Formula  Symmetry  System  Method  Remark  Result  experiment
U$_{2}$Cs$_{2}$O$_{6}$BrCl  No. 6  -  HLE17  doubtful  m$_{h}$* (harmonic average over directions) 2.556 m_0  -
TaKO$_{3}$  No. 15  Ba$_{\mathrm{K}}$, 1 in 8  DD-r²SCANH  -  theoretical largest E$_{g}$ near the Fermi energy 3.803 eV; theoretical energy gap between occupied and unoccupied states 3.013 eV; net spin magnetic moment per cell 1 Bohr magnetons; maximum local spin moment 0.230 Bohr magnetons  undoped TaKO3 (perovskite, Pm-3m): band gap = 3.5 eV (approximate)
(110) chalcopyrite ZnSiSb$_{2}$ surface  -  8.5 Å film  r²SCAN+D4  -  ionisation energy 4.8 eV  -
(001) Li$_{2}$O surface  No. 136  4.6 Å film  r²SCAN+D4  -  ionisation energy 4.9 eV  -
Mo$_{2}$TaSi$_{4}$  No. 38  -  rMS-RPBEl  -  DOS within ~0.4 eV of E$_{F}$ 0.281 states/eV per atom  -
ScHCl  R-3m  sheet, 3 layers  vdW-DF-C09  -  E$_{vac}$ − E$_{F}$ 3.9 eV  -
(100) La$_{4}$SSe$_{5}$ surface  No. 71  8.6 Å film  DFT (PBEsol)  -  electron affinity 3.6 eV  -
Ir$_{2}$SrSi$_{2}$  No. 139  -  r²SCAN+SOC  -  V/N 18 Å^3/atom  -
Al$_{7}$P$_{6}$As  No. 44  Mg$_{\mathrm{Al}}$ (site 1 of 4), 1 in 14  r2SCAN meta-GGA  doubtful: the moment doesn't fit the electron count, so bands are partly filled on this k-mesh  net spin magnetic moment per cell 0.630 Bohr magnetons; maximum local spin moment 0.096 Bohr magnetons  -
Cu$_{2}$Au$_{3}$Pd$_{3}$  No. 71  -  EAM (force field)  -  compression modulus 158 GPa  -
ZnCa$_{3}$Sr  No. 8  -  HSE06 hybrid DFT  -  theoretical band gap 0.0 eV  -
(001) AlCu$_{2}$Co$_{2}$ surface  No. 139  14.2 Å film  r2SCAN meta-GGA  doubtful  E$_{vac}$ − E$_{F}$ 4.4 eV  -